DFT results

- V_O with added F near the a-SiO2/a-InGaZnO4 interface, 0.1 angstroms inside the SiO2 (amorphous) from interface 2: TASK (remark: one site in one model; one charge is only metastable; the glass itself may hold the carrier; the same calculation in HSE06 missed its lab check) +1/0 CTL referenced to the VBM of amorphous InGaZnO4 2.61 eV